Computed values

a mean-field microkinetic model on optB88-vdW//rev-vdW-DF2 (worse than guessing on published processes) run on Cu grown on Cu(111) by thermal [Cu(Me-amd)]2/N2O ALD, doses: 10 Pa for 2 s then 100 Pa for 10 s, with 5 s purges, Me-amd: N,N'-dimethylacetamidinate (remark: this model missed its lab check; the precursor already loosens a ligand as it lands; the model has no sink for the precursor's carbon, so any that stays limits growth; saturation is unsure, as dense layers rebuild the surface; unlimited, CVD-like growth from an endless supply of gas) finished: net Cu growth per cycle (200 °C) = 37 atoms/nm², net Cu growth per cycle (300 °C) = 5600 atoms/nm², net Cu growth per cycle (400 °C) = 160000 atoms/nm²